Simulation summary

Formula  Space group  System  Method  Remark  Result
Ti₃SBr₇  P3m1  -  r2SCAN+U+rVV10  -  Ti local moment 0.85 μ_B; S local moment -0.04 μ_B
HfMnSb₂  P3̄m1  dilute Co solute  r²SCAN  it replaces Mn; with a chemical potential of -0.35 eV for the replaced atom  solution energy E_sol (elemental solute reference) 0.52 eV
SrCaCu(PO₄)₂(010) surface  P1̄  terminated by O (out of SrO) over PO (out of CaPO₂), O, CaO (out of CaPO₂), O, Sr (out of SrO) and Cu  r²SCAN  -  surface energy per unit area 0.95 J m-2
PtTe  R3̄m  -  r2SCAN+rVV10  -  E_exf 29.9 meV Å⁻²; exfoliation energy 100 meV/atom; interlayer binding energy for an energetically more favourable stacking 41.4 meV Å⁻²; single-layer electronic density of states at the Fermi energy 0.56 per eV per atom; monolayer work function 4.77 eV
Ag₂Al₂TeS₃(110) surface  C2  terminated by Ag over S, from the bulk band edges  r²SCAN  -  VBM depth below vacuum 6.03 eV
zincospiroffite (Zn₂Te₃O₈)  -  V_Zn center  r2SCAN with HSE06 band edges  further charges may be stable  transition level (+2/0) above Ev 0.76 eV; transition level (+2/0) below Ec 3.99 eV; double acceptor level (-1/-2) above Ev 1.54 eV; double acceptor level (-1/-2) below Ec 3.21 eV
LuNi₂Si₂(103) surface  I4/mmm  terminated by Ni over Si  r²SCAN  -  shift of the outer Ni atoms toward the vacuum, relative to the slab midplane -0.32 angstrom
calcium thiogallate (CaGa₂S₄)  Fddd  Ga_Ca center, site 8a at 0.12 0.12 0.12, in the growth that favours it most  r2SCAN with HSE06 band edges  -  formation energy (EF = Eg/2) 1.23 eV
PdIrTeO6  P-31c  neutral Pd vacancy, Pd-rich  r²SCAN  -  energy of formation 1.45 eV
BaPtSn₃(101) surface  I4mm  terminated by a half-occupied layer of Ba over Sn and Pt and, on the other side, terminated by a half-occupied layer of Ba over Sn and Sn  r²SCAN  -  surface energy γ̄ (mean of top and bottom surfaces) 0.71 J m-2; average isotropic surface stress (positive = tensile) 1.2 N/m
half-Heusler DyPdBi  -  self-trapped hole  r²SCAN  no self-trapped carrier was found  trapping energy E_trap 0.00 eV
pentavanadium octasulfide (V₅S₈)  C2/m  neutral v_V center, site 2a at 0 0 0, V-rich  r²SCAN  -  formation energy before relaxation 3.99 eV
Bi2Pt2O7  Fd-3m  Zr on Bi's site  r2SCAN with HSE06 band edges  further charges may be stable  number of unpaired electrons per defect of charge +1 0.00; number of unpaired electrons per defect of charge 0 1
ordered Ba₀.₂₅Sr₀.₇₅F₂  Pm3̄m  -  r2SCAN with HSE06 band edges  only lower bounds  p-type Fermi-level pinning energy relative to the valence band maximum 0.06 eV; depth of the n-type pinning level below EC 0.33 eV
Ti₂GaC MAX phase  -  dilute Si solute  r²SCAN  it replaces Ga  E_sol at the solubility limit 0.23 eV; ΔV -3.1 Å³ per solute atom
ZrP₂S₇  Fddd  neutral V_P center, P-rich  r2SCAN+rVV10  -  energy of formation 2.79 eV